Calculations on Sr2YTaO6 (space group C2/m) with r2SCAN meta-GGA yield a strontium electric field gradient (Vzz) of -5.16 ×10²¹ V/m², an electric field gradient asymmetry η at the strontium nucleus of 0.55, an abs(CQ) for Sr of 38.1 MHz, a highest Sr NQR frequency of 6.19 MHz, an yttrium electric field gradient (Vzz) of -2.95 ×10²¹ V/m² and an electric field gradient asymmetry η at the yttrium nucleus of 0.28.

With r2SCAN meta-GGA, we obtain for MgPd4Sb2 (space group P4/mmm) a magnesium electric field gradient (Vzz) of -0.11 ×10²¹ V/m², an electric field gradient asymmetry η at the magnesium nucleus of 0.00, an abs(CQ) for Mg of 0.511 MHz, a highest Mg NQR frequency of 0.153 MHz, a palladium electric field gradient (Vzz) of -0.42 ×10²¹ V/m² and an electric field gradient asymmetry η at the palladium nucleus of 0.46.

With r2SCAN meta-GGA, we obtain for RaHg4F12 (space group Im-3m) a volume of 20.1 Å³/atom.

With r2SCAN meta-GGA, we obtain for Pu3CSb (space group Pm-3m) a centroid of the occupied Sb 5s PDOS (EF = 0) of -9.82 eV, a number of electrons in occupied 5p states per Sb atom of 3.3 and a centroid of the occupied Sb 5p PDOS (EF = 0) of -3.12 eV.

Calculations on Ba2PdInO6 (space group Fm-3m) with r2SCAN meta-GGA yield a magnetic moment on the palladium atom of 0.28 Bohr magnetons and a magnetic moment on the oxygen atom of 0.10 Bohr magnetons.

With r²SCAN+rVV10, we obtain for Ag3TeI (space group R3) a minimum silver–tellurium bond distance d_min of 2.78 Å and a minimum silver–iodine bond distance d_min of 2.96 Å.

With r2SCAN meta-GGA, we obtain for RhPd4Ag (space group Fddd) an average volume of rhodium atoms by Bader partitioning of 15.2 Å3, an average volume of palladium atoms by Bader partitioning of 15.3 Å3 and an average volume of silver atoms by Bader partitioning of 14.6 Å3.

Calculations on ordered ZnGa2.25Al2.75 (space group Cmmm) with r2SCAN meta-GGA yield an intraband plasma frequency of 7.78 eV, a square root of the mean-square Fermi velocity of 10.6 ×10⁵ m/s, a ρ0λ product of 9.21 ×10⁻¹⁶ Ω m², a lowest free-carrier plasma energy of 7.04 eV, a plasma frequency along the direction where it is highest of 8.81 eV and a ρλ product along the best axis of 7.43 ×10⁻¹⁶ Ω m².

Calculations on Cu4AuGe (space group Imma) with r2SCAN meta-GGA yield a volume of 13.4 Å³/atom.

With r2SCAN meta-GGA, we obtain for Zr3Ni3As4 (space group I-43d) an E above hull of 14 meV/atom, a cohesive energy of the solid of 5.19 eV atom⁻¹ and a ρ_calc of 7.74 g/cc.

Calculations on Ni2InSbO6 (space group R3) with r²SCAN+U yield a bulk-to-shear modulus ratio of 2.22, a compressional wave velocity of 6.65 km s⁻¹, a shear sound velocity of 3.52 km s⁻¹, a Debye sound velocity vD of 3.94 km s⁻¹, a θD of 526 K and a minimum lattice thermal conductivity of 1.5 W/m-K.

Calculations on NbMnFeGa (space group F-43m) with r2SCAN meta-GGA yield an average volume of niobium atoms by Bader partitioning of 15.4 Å3, an average volume of manganese atoms by Bader partitioning of 13.0 Å3, an average volume of iron atoms by Bader partitioning of 13.6 Å3 and an average volume of gallium atoms by Bader partitioning of 15.5 Å3.

Calculations on Sr4Zn2GaSi5 (space group P-6m2) with r2SCAN meta-GGA yield a volume-specific absorption cross-section σ_abs/V of a small sphere in H₂O (400–700 nm) of 13 μm²/μm³ and a volume-specific absorption cross-section σ_abs/V of a small sphere in H₂O (700–1350 nm) of 8.9 μm²/μm³.

Calculations on VCu2Au3 (space group P4/mmm) with r2SCAN meta-GGA yield a density of states at the Fermi energy including spin-orbit interaction of 0.38 per eV per atom.

Calculations on NaPa2WO8 (space group Cmmm) with r2SCAN meta-GGA yield a conduction-band effective mass of 6.40 m_e.

Calculations on NdPdCd2 (space group Cmcm) with r2SCAN meta-GGA yield a reflectance at 450 nm of 58 %, a reflectance at 550 nm of 58 %, a reflectance at 633 nm of 53 % and a reflectance at 650 nm of 51 %.